DFT results

formula  system  method  remark  work function of the adsorbate-covered surface [eV]
clean Ir(111)  intact adsorbed Zr(NEtMe)4, coverage 0.63 per nm²  r²SCAN on r²SCAN+rVV10 geometries  -  4.07
clean W(110)  adsorbed product of the step Co(C5H5)(CO)* → Co(C5H5)* + CO* (earlier: CoCp(CO)2 dissociates at its bond to CO), coverage 0.88 per nm²  r²SCAN on r²SCAN+rVV10 geometries  the product may have lower forms  4.59
bare Co(0001)  adsorbed product of the step NMe2* → MeN=CH2* + H* (earlier: NMe2 is adsorbed alone), coverage 1.19 per nm²  r²SCAN on r²SCAN+rVV10 geometries  the product may have lower forms  4.03
clean Cu(100)  adsorbed atomic F, coverage 0.99 per nm²  r²SCAN on r²SCAN+rVV10 geometries  -  4.88
clean Ta(110)  reacted GeH4 (split into GeH (on Ta) and 3 × H (on Ta)), coverage 0.81 per nm²  r²SCAN on r²SCAN+rVV10 geometries  other products may be lower  4.83
bare Pt(111)  reacted Si2Cl6 (split into Cl3Si (on Pt), Cl2Si (on Pt) and Cl (on Pt)), coverage 0.94 per nm²  r²SCAN on r²SCAN+rVV10 geometries  other products may be lower  5.70
O-terminated TiN(111) (1 ML of O on the sites of the next N layer, with H on one third of the O atoms)  intact adsorbed CF2, coverage 1.08 per nm²  r²SCAN on r²SCAN+rVV10 geometries  an idealized termination; at best metastable, as a reacted form is lower  4.03